Calculated properties

Task: estimate the RPBE//rev-vdW-DF2 result for CH3CH(CH3)NCHCH3 adsorbed on the Al/Ni termination of NiAl(110) (remark: the same calculation in rev-vdW-DF2 missed its lab check).
Answer: adsorption energy (negative if bound) -0.02 eV and formation energy (against CH4(g), NH3(g) and H2(g)) 5.22 eV

Q: What does CCSD(T)//PBE0-D3(BJ) give for the gas-phase reaction Zn(acac)2(OMe2) → Zn(acac)2 + Me2O (acac: acetylacetonato) (remark: not checked against measurements; a ligand is only loosely held)?
A: The bond dissociation enthalpy at 298 K is 29.8 kJ/mol.

Q: What does DD-r²SCAN give for a substitutional P impurity at the Si site adjacent to a substitutional F impurity at the C site (P_Si–F_C) in 4H-silicon carbide (lowest-energy configuration for each charge state) (remark: not checked against measurements)?
A: The transition level above valence band (+2/+1) is 2.09 eV, the pressure coefficient of the transition level's height above the valence band (+2/+1) is 11 meV/GPa and the pressure coefficient of the transition level's depth below the conduction band (+2/+1) is -8 meV/GPa.

Q: What does ωB97M-V//ωB97X-D3(BJ) give for the gas-phase dissociative electron attachment e⁻ + SnCl3(acac) → SnCl3 + acac⁻ (acac: acetylacetonato) (remark: not checked against measurements)?
A: The thermochemical threshold energy at 0 K is 0.38 eV.

Task: estimate the rev-vdW-DF2//r²SCAN+rVV10 result for the ligand transfer O* + Hhfac → O-H* + hfac*, which hands hfac to a top Zn atom (originally bonded to 3 O) on clean wurtzite ZnO(10-10) surface (cell area 1.34 nm²) (remark: not checked against measurements; a higher saddle may lie on the way; a lower path may exist; the saddle covers only a later part of the step; the saddle may be that of another motion).
Answer: activation barrier (from the start of the path) 0.15 eV, transition-state energy (relative to the separated reactants) -1.82 eV and overall barrier (largest rise from any state to a later one) 0.15 eV

Q: What does optB88-vdW//rev-vdW-DF2 give for N adatom on the Ir(111) surface with an initial CH areal density of 7.8 nm⁻² (A = 1.03 nm²) (remark: the same calculation in rev-vdW-DF2 missed its lab check on clean surfaces)?
A: The formation energy (against NH3(g) and H2(g)) is 1.21 eV and the change in adsorption energy from the clean surface (positive if weaker) is 0.70 eV.

Task: estimate the DFT (r2SCAN) result for H in an interstitial position (H_i) in GaP (gallium phosphide) (charge -1, C3v symmetry, local vibrational mode: the highest of 2, mainly a stretch of Ga-H) (remark: rough, as the stretch pulls hard on its neighbours).
Answer: harmonic wavenumber 1323 cm-1, harmonic wavenumber (64-site cell, one k-point) 1325 cm-1 and harmonic wavenumber (D in place of the defect's H) 940 cm-1

Task: estimate the DD-PBE0 result for H at an interstitial site in amorphous Ga-Zn oxide (Ga:Zn = 2:1 at. ratio) (remark: a learned potential made the glass; not checked against measurements; in r2SCAN it would probably ionise first at some sites).
Answer: standard deviation over sites of the lowest single-hop barrier (charge -1, H moves among the metals) 0.30 eV

Task: estimate the vdW-DF2 result for atomic H adsorbed on bare NiSi(010), in the setting Pnma, whose b is the shortest axis (coverage 0.89 per nm²) (remark: not checked against measurements; the thin slab distorts; the surface is metastable, as it has a lower form).
Answer: adsorption energy (negative if bound) -2.87 eV and adsorption energy (against half a free H2 molecule) -0.42 eV

Q: What does PBE0-D3(BJ) on r²SCAN+rVV10 geometries give for the reaction Hf-O + H2 → Hf-H + H-O of one molecule with one Hf-O bond in a-HfO2 (one representative bond of length 2.17 Å between the attacked Hf (bound to 7 O) and the departing O (bound to 4 Hf, at 101°, 106° and 130° to the bond)) (remark: a learned potential made the glass)?
A: The calculated gap of the cell at Γ (before the molecule comes) is 6.33 eV and the calculated gap of the cell at Γ (with the molecule beside it, before it reacts) is 6.35 eV.

Task: estimate the HISS result for Nb on Ga's site in wurtzite GaN [P63mc] (net spin 0 μB at charge +2 and 1 μB at charge +1) (remark: such values missed their lab check).
Answer: vertical emission energy if radiative (electron capture at charge +2) 0.77 eV, vertical photoionization energy (electron release from charge +1) 2.25 eV, vertical emission energy if radiative (hole capture at charge +1) 1.80 eV and vertical photoionization energy (hole release from charge +2) 3.29 eV

Task: estimate the HSE06-D3(BJ)//r²SCAN+rVV10 result for the reaction O-H* + HfCp(NMe2)3 → O-Hf(C5H5)(NMe2)2* + HNMe2 (HfCp(NMe2)3 = (cyclopentadienyl)tris(dimethylamido)hafnium) on amorphous TiO2 with 4.1 OH per nm² (1.46 nm² cell) (remark: not checked against measurements; one patch of a glass that a learned potential made).
Answer: reaction energy (from the separated reactants to the adsorbed products) -3.54 eV, reaction energy (from the separated reactants to the separated products) -2.03 eV and desorption energy of the gaseous product 1.51 eV

Q: What does r²SCAN+rVV10 give for perovskite-type SrTiO3 with 2 Ta on the Ti sublattice and 1 vacancy on the Sr sublattice per 4 formula units (lowest-energy configuration found, zero stress, space group C2, pseudocubic axes with a ≤ b ≤ c) (remark: this method missed its lab check; the cell is polar, so this may be a frozen ferroelectric's response; its symmetry isn't settled; omits the quantum motion that keeps real SrTiO3 non-polar)?
A: The soft-mode frequency along a is 26 cm-1, the soft-mode frequency along b is 107 cm-1, the soft-mode frequency along c is 48 cm-1, the soft-mode share of the ionic permittivity along a is 0.48, the soft-mode share of the ionic permittivity along b is 0.68 and the soft-mode share of the ionic permittivity along c is 0.13.

Q: What does DFT (r2SCAN) give for Si solute at the Σ3 (111)[1-10] STGB in fcc Cu (most stable solute configuration, Γ = 1/0.66 atoms/nm²)?
A: The shortest Si-Cu distance from the solute is 2.51 Å, the Bader charge of the Si solute is 0.09 e and the Voronoi volume of the Si solute is 11.3 Å³.

Q: What does r²SCAN+rVV10 give for the reaction N-H* + AlEt3 → N-AlEt2* + C2H6 (first ligand exchange) on β-Si3N4(0001) with 6.0 NH2 and 6.0 NH per nm² (1.50 nm² cell)?
A: The Bader charge of the reacting N atom at the transition state is -1.89 e, the Bader charge of the reacting H atom at the transition state is 0.33 e, the Bader charge of the reacting Al atom at the transition state is 2.41 e and the Bader charge of the reacting C atom at the transition state is -0.52 e.

Task: estimate the PBEsol ΔSCF on r²SCAN geometries result for H in an interstitial position adjacent to a substitutional Ge impurity (H_i–Ge_Si) in Si (silicon) (charge +1, atom: Ge with 1 H at 1.66 Å and 3 Si at 2.38 Å, part of the defect) (remark: such values missed their lab check; one k-point can split like atoms by about 0.3 eV; less sure, as charge may have moved towards the hole).
Answer: core-level Ge 2p binding-energy shift (relative to Ge on Si's site at charge 0) 0.87 eV

Task: estimate the rev-vdW-DF2 result for O–P bond scission of PO* to O* + P* over the Al/Ir termination of IrAl(110) (remark: this method missed its lab check).
Answer: activation barrier from the adsorbed reactant 0.58 eV

Task: estimate the ωB97M-V//ωB97X-D3(BJ) result for the GeFCl⁻ + H dissociation channel of electron attachment to an isolated GeHFCl molecule (remark: not checked against measurements).
Answer: thermochemical threshold energy at 0 K 0.00 eV

Task: estimate the r²SCAN+rVV10 result for a w-GaN(0001) parallel-plate capacitor (RuAl(110) plates, shorted, V = 0) (8 cation monolayers, CsCl-structured RuAl epitaxially strained to the film, atomically sharp interfaces, single domain, layers counted from the interface P points away from) (remark: not checked against measurements; the electrode is strained by up to 7.6%).
Answer: mean cation Bader charge in cation plane 1 1.59 e, mean cation Bader charge in cation plane 2 1.62 e, mean cation Bader charge in cation plane 3 1.62 e, mean cation Bader charge in cation plane 4 1.62 e, mean cation Bader charge in cation plane 5 1.62 e and mean cation Bader charge in cation plane 6 1.62 e

Q: What does r²SCAN on HSE06 geometries give for H in an interstitial position adjacent to a substitutional As impurity at the Si site (H_i–As_Si) in low quartz (silica) (charge -1, spin 1/2, about C1 symmetry, nucleus: O with 1 Si at 1.58 Å and 1 As at 1.92 Å, 1.92 Å from the atom with the most spin) (remark: this charge is never the stable one; in a test radical the isotropic part was over 25% off the all-electron value)?
A: The isotropic ¹⁷O hyperfine coupling a is -21.6 MHz and the axial ¹⁷O hyperfine coupling b (A∥ = a + 2b) is -15.2 MHz.

Task: estimate the transition-state theory on ωB97M(2)//PBE0-D3(BJ) result for the gas-phase reaction Co(MeCp)2 + H2 → Co(MeCp)H + MeCpH (remark: not checked against measurements; the saddle lies below the separated products; far from the other functionals; a ground state's spin is unsure; the products need a change of spin; oxidative addition wasn't searched).
Answer: log10 of the rate per molecule in s⁻¹ under 100 Pa of the co-reactant (200 °C) -21.2, log10 of the rate per molecule in s⁻¹ under 100 Pa of the co-reactant (300 °C) -15.6 and log10 of the rate per molecule in s⁻¹ under 100 Pa of the co-reactant (400 °C) -11.7

Q: What does PBE0-D3(BJ)//ωB97X-D3(BJ) give for the removal of one oxygen atom from an isolated MnO(OH)2 molecule to leave Mn(OH)2 (remark: not checked against measurements; the double hybrid and the other functionals disagree)?
A: The bond dissociation energy at 0 K is 2.99 eV.

Q: What does DFT (r2SCAN) give for a Ga atom (bonded to 4 O; 3.97 Å from the defect) at interstitial H (charge -1; as H on metal; nearest metals Zn at 1.6 Å, Zn at 1.7 Å, Ga at 2.3 Å, Zn at 2.8 Å and In at 3.1 Å) in amorphous In-Ga-Zn oxide (In:Ga:Zn = 1:3:6) (remark: such values missed their lab check; a learned potential made the glass; usually not the lowest form at this charge)?
A: The quadrupole coupling C_Q of ⁷¹Ga is -17.6 MHz and the field-gradient asymmetry η is 0.73.

Q: What does LAK ΔSCF on r²SCAN geometries give for a Zn atom (neighbours O at 1.93, 1.95, 2.03 and 2.05 Å; nearest metal Zn at 2.55 Å; 1.83 Å from the defect) at an O vacancy (charge +2; the missing O was bonded to 2 In and 2 Zn; nearest metals Zn at 1.8 Å, Zn at 2.4 Å, In at 2.6 Å, Zn at 2.6 Å and In at 2.7 Å) in amorphous In-Zn oxide (In:Zn = 1:3) (remark: not checked against measurements; a learned potential made the glass; without the cell's charged background, about 0.2 eV higher per unit of positive charge)?
A: The core-level Zn 2p binding-energy shift (relative to its element's mean in the defect-free film) is 0.37 eV.